Computed values

With DD-PBE0, we obtain for 2H-WS2 a calculated VBM–CBM gap of 1.45 eV. Measurements on WS2 (P63/mmc) find a band gap of 1.35 eV (indirect). With HISS, we obtain for In4Sb3N in P-43m, cubic (remark: doubtful: it includes the strain energy of another functional's geometry) an energy relative to the composition-weighted average of InSb and InN in their F-43m forms of 259.2 meV per atom. Calculations on YNiSi in P63/mmc, hexagonal with PBEsol yield a lowest zone-center optical phonon frequency (negative if imaginary) of 90.13 cm⁻¹. Calculations on PtSi3C3Sn in Pm, monoclinic with PET-OMAD-S (machine-learned potential) yield a formation energy from the elements of 0.16 eV per atom. With PBEsol, we obtain for Fe8Co2AlSn in I4/mmm, tetragonal a formation energy from the elements of -0.01 eV per atom. With HISS, we obtain for In2NSb in Pmc21 a calculated VBM–CBM gap of 0.00 eV. With r2SCAN, we obtain for HfCdZn in P4/nmm, tetragonal (on the lattice of HfAgZn) an average nearest-neighbor distance of 2.770 Å and a mean Cd-site bond distance (CN = 14) of 3.027 Å. With HSE06, we obtain for Pt3Te2 in R32, rhombohedral a formation energy from the elements of -0.40 eV per atom.